Si(110), with one H on each top Si atom, aniline adsorbed, 1.25 nm² cell by r²SCAN+rVV10 → d_min(C_molecule–H_surface) 2.67 Å
isolated neutral Kr–Ta atom pair, lowest state found, φ defined by V(r) = (Z_1Z_2e²/4πε_0r)φ(r) by scalar-relativistic r²SCAN (remark: not checked against measurements) → interatomic screening function at 0.35 Å separation 0.0829, interatomic screening function at 0.4 Å separation 0.0647, interatomic screening function at 0.45 Å separation 0.0514, interatomic screening function at 0.5 Å separation 0.0409, interatomic screening function at 0.6 Å separation 0.0257, interatomic screening function at 0.7 Å separation 0.0168